First-principles data

HSE06 predicts that a (100) slab of GaAl2PAs2 (space group Immm) (d_slab = 3.6 Å) (remark: doubtful: this k-mesh is coarse for a metal) has an E_vac − E_VBM of 5.28 eV. HSE06 predicts that a neutral Ni monovacancy (VNi) in perovskite LiNiH3 (40-atom host supercell, chemical potentials taken from the elemental phases) (remark: doubtful: it includes the strain energy of another functional's geometry) has a formation energy E_f of 0.61 eV. PBEsol predicts that a (010) slab of Sc3P (space group Pnma) (d_slab = 12.4 Å) has a surface energy of 1.59 J m⁻². r2SCAN gives HfTiPdCu (space group P4mm) an a of 3.233 Å, a c-axis length of 6.159 Å, a density of 10.22 g/cm^3, a ⟨d_NN⟩ of 2.694 Å and a shortest interatomic distance d_min of 2.680 Å. r²SCAN+rVV10 predicts that a (010) slab of Ca2PbSnO6 (space group P21/c) (d_slab = 5.8 Å) has an E_vac − E_VBM of 6.00 eV. MACE-MPA-0 (machine-learned potential) predicts that Na3LiS4 (space group C222) has an enthalpy of formation of -0.82 eV atom⁻¹. PBEsol gives Cd substituting for In (site 1 of 2) in Pt12PdIn3 (space group P4/mmm) (1 in 6) a substitutional energy of 0.73 eV. r2SCAN gives Fe2Ru3CoAl6 (space group Amm2) a volume per atom of 12.7 Å³ per atom.